- Rb2Rh2US6 (C2/m): r²SCAN formation enthalpy -1.2 eV per atom
- Pt5InGa (P4/mmm): r²SCAN formation enthalpy -0.4 eV per atom
- ZrRuIr2 (P4/mmm): r²SCAN formation enthalpy -0.6 eV per atom
- C13H13IO4S (P-1): r2SCAN+rVV10 formation enthalpy -0.2 eV per atom
- Ba2PdPt4Sb3 (P-4m2): r²SCAN formation enthalpy -0.8 eV per atom
- Mg2Ir3Ge (R-3m): r²SCAN formation enthalpy -0.4 eV per atom
- La3Pd4Sb4 (Immm): r²SCAN formation enthalpy -1.1 eV per atom
- MgZrCo (Cmcm): r²SCAN formation enthalpy -0.1 eV per atom
- Y2Hf4Al3C3 (C2/c): r²SCAN formation enthalpy -0.8 eV per atom
- Cs2LiPa2Se6 (C2/m): r2SCAN+rVV10 formation enthalpy -1.6 eV per atom
- PrCdAsO (P4/nmm): r²SCAN formation enthalpy -1.9 eV per atom
- La5SbTe5 (C2/m): r2SCAN+rVV10 formation enthalpy -1.8 eV per atom